Computed values

Cd4Sr4SiGe3 in I4mm; DFT-PBEsol; lowest optical phonon at the zone centre (negative if imaginary) 64.58 cm⁻¹
AgCuSrGeSSe3 in P1; DFT-HSE06; theoretical smallest direct gap 1.343 eV
Rb2PI5 in I4mm; DFT-PBEsol; mean electron mass 0.49 electron masses
Ti3VC3N in Amm2; GFN1-xTB (tight binding); volume 9 Å³ per atom